Ca2Rh2Zn (C2/c), (100) face, 14.1 Å thick by vdW-DF3-opt2 (remark: doubtful: it includes the strain energy of another functional's geometry) → surface energy per unit area 1.2 J m⁻²
KCuS (Pnma), (001) face, 15.5 Å thick by DFT-PBEsol → surface energy per unit area 0.3 J m⁻²
ordered PbSe0.8Te0.2 (Immm), (001) face, 10.9 Å thick by DFT-r2SCAN → surface energy per unit area 0.5 J m⁻²
RhIn4 (P4/mmm), (001) surface, 12.0 Å film by DFT-HSE06 (remark: doubtful: it includes the strain energy of another functional's geometry) → surface energy per unit area 0.6 J m⁻²